First-principles data

According to PBEsol on r²SCAN+rVV10 geometries, TiO2 (anatase, 8 f.u.) with Y on 1 of the Ti sites and 1 H in interstitial positions (lowest arrangement found, stress-free, space group P1, the ideal anatase cell's axes a ≤ b) (remark: not checked against measurements) has a mean Born effective charge of O along a of -2.88 e, a mean Born effective charge of O along b of -3.06 e, a mean Born effective charge of O along c of -2.67 e, a mean Born effective charge of H along a of 0.34 e, a mean Born effective charge of H along b of 0.79 e and a mean Born effective charge of H along c of 0.39 e.

According to PBEsol on r²SCAN+rVV10 geometries, a (001)-oriented TiO2/SiO2 superlattice in the rutile structure (2 and 2 cation planes in turn, stress-free, space group P-421m, the ideal rutile cell's axes a ≤ b) (remark: not checked against measurements) has a mean Born effective charge of O along a of -2.54 e, a mean Born effective charge of O along b of -2.54 e and a mean Born effective charge of O along c of -2.82 e.

At the PBEsol on r²SCAN+rVV10 geometries level, perovskite SrTiO3 with 3 La for Sr and 3 Al for Ti in 8 formula units (one quasi-random cell, stress-free, space group P1, pseudocubic axes a ≤ b ≤ c) (remark: not checked against measurements) shows a mean Born effective charge of O along a of -2.83 e, a mean Born effective charge of O along b of -2.87 e and a mean Born effective charge of O along c of -2.83 e.

At the PBEsol on r²SCAN+rVV10 geometries level, rutile-type TiO2 with 2 substitutional Ga on the Ti sublattice and 1 vacancy on the O sublattice per 8-formula-unit cell (lowest arrangement found, (001) film at 0% biaxial strain, space group Cm, the ideal rutile cell's axes a ≤ b) (remark: not checked against measurements) shows a mean Born effective charge of O along a of -2.75 e, a mean Born effective charge of O along b of -2.75 e and a mean Born effective charge of O along c of -3.19 e.

At the PBEsol on r²SCAN+rVV10 geometries level, the Ruddlesden-Popper phase Ca3Hf2O7 ((001) film at -2% biaxial strain, space group Cmc21, the ideal Ruddlesden-Popper cell's axes a ≤ b) (remark: not checked against measurements) shows a mean Born effective charge of O along a of -2.62 e, a mean Born effective charge of O along b of -2.62 e and a mean Born effective charge of O along c of -2.53 e.

According to PBEsol on r²SCAN+rVV10 geometries, the Ruddlesden-Popper phase Ca2HfO4 ((001) film at -2% biaxial strain, space group Pbca, the ideal Ruddlesden-Popper cell's axes a ≤ b) (remark: not checked against measurements) has a mean Born effective charge of O along a of -2.55 e, a mean Born effective charge of O along b of -2.55 e and a mean Born effective charge of O along c of -2.47 e.